Formula, System, Method, Remark, Most stable defect charge state at the valence-band edge of 4H-SiC [e], Stable charge q for a Fermi energy at the 4H-SiC conduction-band edge [e]
O interstitial near the SiO₂/4H-SiC(112̄0) interface, "1.1 Å into the 4H-SiC from interface 2, bonded to 2 Si at charge 0, bonded to 2 Si at charge -2", TASK, one site in one model; shallow levels aren't counted; its rebonding leaves an atom further out short of a bond; the defect moves or rebonds away from this site; its depth differs with its charge, 0.00, -2